First-principles data

crystal  space group  system  functional  remark  result
rock salt AlN with In on 25% of the cation sites  -  stress-free, one quasi-random Al36In12N48 cell  r2SCAN+rVV10  not checked against measurements  a 4.221 Å
OH-terminated amorphous Al2O3 (7.2 OH nm⁻²)  -  reaction O-H* + SiMe2Cl2 → O-SiMe2Cl* + HCl (SiMe2Cl2 = dichlorodimethylsilane), 1.11 nm² cell  r2SCAN+rVV10  one patch of a glass that a learned potential made; the slab has a lower form  length of the new Si-O bond in the product 1.59 Å
m-hafnium oxide  -  Ni atom occupying a Hf lattice site, charge 0, spin 1, about C1 symmetry, nucleus: Ni with 6 O at 1.86 to 2.18 Å, part of the defect and with the most spin  DD-PBE0 on HSE06 geometries  the ground state is unsure  atomic spin population (Voronoi partitioning) 0.995 electrons
surface reaction AlH(CH3)_ads → AlH_ads + CH3_ads at the Al/Rh-terminated (110) surface of RhAl  -  -  harmonic transition-state theory on optB88-vdW//rev-vdW-DF2  the same calculation in rev-vdW-DF2 missed its lab check on barriers; a bond is so stretched that an adsorbate may be little more than its pieces; the barrier may be far too high, as the path may not begin at the reactant's lowest pose  log10 of the forward rate coefficient in s⁻¹ at 200 °C -1.3; log10 of the forward rate coefficient in s⁻¹ at 300 °C 1.0; log10 of the forward rate coefficient in s⁻¹ at 400 °C 2.7
AlN(10-10), with one NH2 on each top Al and one H on each top N  -  band of the C-H stretch of CH3 bonded to N (the highest in wavenumber of 3 such; one mode per cell) at the reacting site after the step N-H* + Hf(NEtMe)4 → N-Hf(NEtMe)3* + HNEtMe, 0.9 nm² cell  r2SCAN+rVV10  not checked against measurements; noisy force constants; the product may have lower forms  infrared band strength per cell for out-of-plane polarisation 1.9 km/mol
amorphous SiO2 with 4.1 OH per nm²  -  reaction Ru(chd)(CO)3 → Ru(chd)(CO)2* + CO (Ru(chd)(CO)3 = tricarbonyl(1,3-cyclohexadiene)ruthenium), 1.45 nm² cell, gas at 10 Pa  transition-state theory on rev-vdW-DF2//r2SCAN+rVV10  this method missed its lab check on sticking probabilities; a lower path may exist; one patch of a glass that a learned potential made; the slab has a lower form; with estimated vibrations  log10 of the net rate per site in s⁻¹ at 150 °C, for this reaction in the absence of competing ones -12.8; log10 of the net rate per site in s⁻¹ at 250 °C, for this reaction in the absence of competing ones -10.4; log10 of the net rate per site in s⁻¹ at 350 °C, for this reaction in the absence of competing ones -8.8; log10 of the net rate per site in s⁻¹ at 450 °C, for this reaction in the absence of competing ones -7.6
otherwise hydrogen-terminated Si(001) 2x1 surface  -  reaction SiH2Cl* → SiH* + HCl(g) (elimination from an adsorbed fragment; the group's Cl leaves with one of its own H atoms) at the two atoms of one dimer (Ge-SiH2Cl and Ge-H), 2.36 nm² cell  ωB97M-V//r2SCAN+rVV10  not checked against measurements  ΔE‡ (from the start of the path) 3.19 eV; reverse barrier height with respect to the products in their adsorbed state 0.48 eV; ΔE‡_overall, largest rise from any state to a subsequent one, desorption step included 3.19 eV
gaseous YH(OMe)2  -  name: hydridodimethoxoyttrium  ωB97M-V without VV10//ωB97X-D3(BJ)  -  permanent dipole moment 2.58 D
one O atom on free-standing monolayer h-BN with a single N vacancy  -  the relaxed defect's two sides differ, and one is called the upper  RPBE-D3(0) on r2SCAN+rVV10 geometries  r2SCAN+rVV10 missed the one such barrier measured; partly strain, at r2SCAN+rVV10's lattice constant  energy of the membrane-crossing transition state relative to the separated atom and sheet -8.38 eV; energy relative to ½ O2 (at the transition state for passing through) -5.50 eV; energy relative to an adatom on the pristine sheet (at the transition state for passing through) -6.78 eV
BaPtIn2  Cmcm  r2SCAN structure, axes a < c < b  r2SCAN+SOC  -  average carrier speed at the Fermi level 5.92 ×10⁵ m/s
Si(001)-(2×1):H with one Ga atom immediately below the reaction site, which is itself not part of the H coverage  -  reaction SiHCl3(g) → SiHCl2* + Cl* (dissociative adsorption) at the two atoms of one dimer (bare Si and bare Si), 2.36 nm² cell  r2SCAN+rVV10  not checked against measurements  binding energy before reaction (negative if bound) -0.36 eV; energy change on going from the separated reactants to the product -1.70 eV
BH(a) → B(a) + H(a) dissociation step on the Ni(111) facet  -  -  rev-vdW-DF2  not checked against measurements  reaction energy relative to isolated adsorbed species, without coadsorbate interactions 0.35 eV